Simulation summary

trigonal RaAs$_2$O$_6$ (P-31m, no. 162), +1.6% uniaxial strain parallel to [1-100] / DFT-HSE06 / calculated band-gap energy: 5.06 eV
tetragonal CuCo$_4$ (I4/m, no. 87) / PET-OMat-S (machine-learned potential) (remark: without LO-TO splitting) / highest optical phonon frequency at Γ: 256 cm^-1
monoclinic HfZrSeO$_5$ (Pm, no. 6), -1.5% axial strain along [010] at fixed cross-section / r2SCAN+D3(BJ) / calculated E$_g$^dir: 1.139 eV
tetragonal Mg$_2$Sc$_2$Ti (I4/mmm, no. 139), +2.25% shear deformation between [001] and [110] / DFT-r2SCAN / calculated band-gap energy: 0.00 eV